Computed values

Al2Au8Si [Immm, #71] was studied in r2SCAN meta-GGA, where its interband ε2 (0.5 eV) equals 73, its interband ε2 (0.75 eV) equals 63, its interband ε2 (1 eV) equals 40, its interband ε2 (1.25 eV) equals 27, its interband ε2 (1.5 eV) equals 21 and its interband ε2 (2 eV) equals 18. PtAsSe [P213, #198] was studied in r2SCAN meta-GGA, where its interband ε2 (3 eV) equals 15 and its interband ε2 (5 eV) equals 9.8. Within r2SCAN+rVV10, lanthanum diiodide [I4/mmm, #139] is found to have an interband ε2 (0.5 eV) of 0.51, an interband ε2 (0.75 eV) of 2.7, an interband ε2 (1 eV) of 5.3, an interband ε2 (1.25 eV) of 6.9, an interband ε2 (1.5 eV) of 2.9 and an interband ε2 (2 eV) of 1.7. Within r2SCAN meta-GGA, CuIrRhSi [F-43m, #216] is found to have an interband ε2 (0.5 eV) of 13, an interband ε2 (0.75 eV) of 17, an interband ε2 (1 eV) of 20, an interband ε2 (1.25 eV) of 23, an interband ε2 (1.5 eV) of 23 and an interband ε2 (2 eV) of 21. TiTaCo2 [Fm-3m] was studied in r2SCAN meta-GGA, where its interband ε2 (0.5 eV) equals 42, its interband ε2 (0.75 eV) equals 29, its interband ε2 (1 eV) equals 20, its interband ε2 (1.25 eV) equals 15, its interband ε2 (1.5 eV) equals 15 and its interband ε2 (2 eV) equals 18. Within r2SCAN meta-GGA, NbNi6Te2 [I4mm] is found to have an interband ε2 (3 eV) of 16 and an interband ε2 (5 eV) of 7.2. Within r2SCAN meta-GGA, YbN2H4 [I41/amd, #141] is found to have an interband ε2 (3 eV) of 1.2 and an interband ε2 (5 eV) of 0.79. Sc8Te [I4/mmm, #139] was studied in r2SCAN meta-GGA, where its interband ε2 (0.5 eV) equals 76, its interband ε2 (0.75 eV) equals 46, its interband ε2 (1 eV) equals 35, its interband ε2 (1.25 eV) equals 24, its interband ε2 (1.5 eV) equals 18 and its interband ε2 (2 eV) equals 14. Ti8Pt3Ag [P4/mmm] was studied in r2SCAN meta-GGA, where its interband ε2 (0.5 eV) equals 49, its interband ε2 (0.75 eV) equals 44, its interband ε2 (1 eV) equals 37, its interband ε2 (1.25 eV) equals 37, its interband ε2 (1.5 eV) equals 33 and its interband ε2 (2 eV) equals 30. Within r2SCAN meta-GGA, Ga2Zn2YLa [P-3m1, #164] is found to have an interband ε2 (0.5 eV) of 45, an interband ε2 (0.75 eV) of 28, an interband ε2 (1 eV) of 24, an interband ε2 (1.25 eV) of 29, an interband ε2 (1.5 eV) of 26 and an interband ε2 (2 eV) of 15. Sr2CaSi2 [Immm] was studied in r2SCAN meta-GGA, where its interband ε2 (0.5 eV) equals 4.4, its interband ε2 (0.75 eV) equals 6.4, its interband ε2 (1 eV) equals 8.7, its interband ε2 (1.25 eV) equals 9.0, its interband ε2 (1.5 eV) equals 8.4 and its interband ε2 (2 eV) equals 21. SnCa2S [R-3m, #166] was studied in r2SCAN+rVV10, where its interband ε2 (3 eV) equals 4.9 and its interband ε2 (5 eV) equals 5.1. Within r2SCAN meta-GGA, Li2YScAg2In2 [P-4m2] is found to have an interband ε2 (0.5 eV) of 1.4, an interband ε2 (0.75 eV) of 21, an interband ε2 (1 eV) of 25, an interband ε2 (1.25 eV) of 23, an interband ε2 (1.5 eV) of 22 and an interband ε2 (2 eV) of 18. Within r2SCAN+rVV10, Bi2Sn3In4 [C2/m, #12] is found to have an interband ε2 (0.5 eV) of 184, an interband ε2 (0.75 eV) of 121, an interband ε2 (1 eV) of 82, an interband ε2 (1.25 eV) of 60, an interband ε2 (1.5 eV) of 43 and an interband ε2 (2 eV) of 24. PtTe2Se2 [C2/m, #12] was studied in r2SCAN+rVV10, where its interband ε2 (0.5 eV) equals 15, its interband ε2 (0.75 eV) equals 13, its interband ε2 (1 eV) equals 12, its interband ε2 (1.25 eV) equals 17, its interband ε2 (1.5 eV) equals 16 and its interband ε2 (2 eV) equals 18. Mg10Zn3In3 [P-62m] was studied in r2SCAN meta-GGA, where its interband ε2 (3 eV) equals 5.4 and its interband ε2 (5 eV) equals 1.3.